DFT results

formula & system & method & remark & ¹⁷O quadrupolar coupling constant C_Q [MHz] \\
\hline
low-density amorphous InGaZnO$_4$ (5.24 g/cm³) & O atom (bonded to 1 In, 1 Ga and 2 Zn; 2.58 Å from the defect) at interstitial H (charge +1; as a hydroxyl; nearest metals Ga at 2.4 Å, Zn at 2.5 Å, In at 2.9 Å, Zn at 2.9 Å and Zn at 3.0 Å) & HSE06 on r²SCAN geometries & such values missed their lab check; a learned potential made the glass; includes a lasting rearrangement of the glass & -2.58 \\